Calculations on As on Ru's site at the intrinsic stacking fault on (111) in Ru (Fm-3m) with r²SCAN (VASP) (remark: not checked against measurements; the reference site may not be converged) yield a segregation energy at the site closest to the fault plane (negative = bound) of 0.525 eV and a segregation energy at the lowest-energy site near the fault (negative = bound) of -0.031 eV.

Calculations on Sb on P's site at the intrinsic stacking fault on (111) in AlP (F-43m) (charge 0) with HSE06 on r²SCAN geometries (VASP) (remark: not checked against measurements) yield a segregation energy at the site closest to the fault plane (negative = bound) of -0.018 eV.

Calculations on In substituting for Ge at the I3-type (T2) stacking fault on the (0001) plane of Ge (No. 194) (charge -1) with HSE06 on r²SCAN geometries (VASP) (remark: not checked against measurements) yield a segregation energy at the site closest to the fault plane (negative = bound) of 0.005 eV.

Calculations on Sb on Re's site at the I2 stacking fault on (0001) in Re (P63/mmc) with PBEsol on r²SCAN geometries (remark: not checked against measurements; the reference site may not be converged) yield a segregation energy at the site closest to the fault plane (negative = bound) of 0.026 eV and a segregation energy at the lowest-energy site near the fault (negative = bound) of -0.089 eV.

With r²SCAN+rVV10 on rescaled rev-vdW-DF2 geometries, we obtain for a single Ru_Al defect 2.8 Å beneath the Al-terminated RuAl(100) surface (remark: the same calculation in rev-vdW-DF2 missed its lab check on pure metals; magnetic, but relaxed without spin; reference state: magnetic, but relaxed without spin) a segregation energy relative to the equivalent site 5.8 Å below the surface (negative if this site is favored) of 0.11 eV.

With DFT (r2SCAN), we obtain for Nb_Au at the (111) CTB in Au (No. 225) (remark: not checked against measurements) a segregation energy at the site closest to the fault plane (negative = bound) of 0.083 eV and a segregation energy at the lowest-energy site near the fault (negative = bound) of 0.023 eV.

Calculations on Zn in place of one Co atom 0.1 Å below the Co/Si-terminated CoSi(100) surface with BEEF-vdW on rescaled rev-vdW-DF2 geometries (remark: the same calculation in rev-vdW-DF2 missed its lab check on pure metals) yield a segregation energy relative to the equivalent site 4.3 Å below the surface (negative if this site is favored) of -1.58 eV.

Calculations on substitutional O on the Si site at the (4,1) stacking fault on the (0001) plane in SiC (No. 186) (4H polytype, Zhdanov numbers counted towards the Si face, charge 0) with r²SCAN (VASP) (remark: not checked against measurements) yield a stacking-fault segregation energy (site closest to the fault plane, bulk h-site reference, negative if favorable) of 0.007 eV and an E_seg (lowest-energy site near the SF vs. bulk h site, negative = bound) of -0.011 eV.

Calculations on substitutional Sc on the Ga sublattice at an anti-phase boundary on (110) in GaSb (No. 216) (charge 0) with PBEsol on rescaled r²SCAN geometries (VASP) (remark: not checked against measurements) yield a segregation energy at the site closest to the fault plane (negative = bound) of 0.496 eV and a segregation energy at the lowest-energy site near the fault (negative = bound) of -0.039 eV.

With PBEsol on rescaled r²SCAN geometries (VASP), we obtain for Mg_Ga at the (111) CTB in GaP (No. 216) (a rotation twin, charge -1) (remark: not checked against measurements; uncertain by about 0.005 eV from the potential step across the fault) a dopant segregation energy at the site closest to the fault plane, taken from the side of the polar fault with the lower dopant energy, negative values meaning segregation is favored of -0.019 eV.

Calculations on substitutional Hf on the Ni sublattice at an anti-phase boundary on (110) in NiAl (No. 221) (with a shift of 1/2[1-11], after sliding sideways from the ideal structure) with PBEsol on r²SCAN geometries (remark: not checked against measurements) yield a segregation energy at the site closest to the fault plane (negative = bound) of -0.796 eV.

With HSE06 on r²SCAN geometries, we obtain for Sn on N's site at the I2 stacking fault on (0001) in GaN (P63mc) (charge -1) (remark: not checked against measurements) a dopant segregation energy at the site closest to the fault plane, taken from the side of the polar fault with the lower dopant energy, negative values meaning segregation is favored of -0.083 eV.